Simulation summary

gaseous SOF3, name: trifluorooxosulfur by binary-encounter-Bethe (BEB) theory on G0W0 levels//ωB97X-D3(BJ) (remark: not checked against measurements) => electron-impact TICS at 100 eV 7.47 Å², electron-impact TICS at 200 eV 6.83 Å², electron-impact TICS at 500 eV 4.50 Å², electron-impact TICS at 1000 eV 2.86 Å²
Mg in place of Al in the a-Al2O3 stack between Mo(110) electrodes, with an added 6.2 O/nm², site in the amorphous Al2O3 film with 4 O bonds, 9.4 Å from the electrode's outermost plane at interface 2, 8.9×10¹³ cm⁻² by LAK (remark: one site in one model; a lone defect's would differ; not checked against measurements) => formation energy at the electrode's Fermi level (against hcp Mg and fcc Al) 1.02 eV
dissociation of aqueous [Hf(C6H4O2)2(H2O)3] into H⁺ and [Hf(C6H4O2)2(OH)(H2O)2]⁻, ligand, in any protonation state: catecholate by PBE0-D3(BJ)/SMD//B3LYP-D4 with no outer waters and a literature proton hydration energy (remark: the same calculation in ωB97M-V/SMD missed its lab check; the method's mean absolute error on like measurements is 4.1 log units) => negative base-10 logarithm of the acid dissociation constant at 25 °C 4.5
wet-etch reaction in which aqueous OH⁻ breaks the Ge-Ge bond of germanium modeled as a Ge(GeH3)(OH)F-GeH3 cluster, 3 extra explicit H2O, [etchant] = 1 M, associative pathway by r2SCAN-D4/SMD//B3LYP-D4 (remark: this method missed its lab check) => ΔGRC relative to isolated reactants (T = 25 °C) -2.8 kJ mol⁻¹, G_rel of the Ge–O bond-forming, H-transfer transition state TS1 (25 °C, zero at separated reactants) 15.2 kJ mol⁻¹, free-energy difference at 25 °C (first intermediate, an adduct, minus separated reactants) -12.2 kJ mol⁻¹, relative Gibbs energy of TS2 (Ge-Ge cleavage, 25 °C, separated reactants = 0) 48.5 kJ mol⁻¹, second-intermediate free energy referenced to the free reactants (bond broken, entering group bonded to the centre, 25 °C) 42.1 kJ mol⁻¹, TS3 free energy referenced to the free reactants (H transfer, 25 °C) 50.7 kJ mol⁻¹